First-principles data

Calculations on TaScO4 (space group C2/c, no. 15) (-2.4% biaxial strain parallel to (001)) with HSE06 yield a lattice constant a of 6.594 Å, a lattice constant b of 10.38 Å, a lattice constant c of 4.942 Å, a density of 7.481 g/cm³, a mean distance to the nearest neighbour of 1.933 Å and a shortest distance from Sc to its first shell of neighbours of 2.105 Å.
Calculations on enargite-type Cu3PS4 (-1% biaxial strain parallel to (010)) with LDA yield a calculated smallest direct gap of 1.396 eV.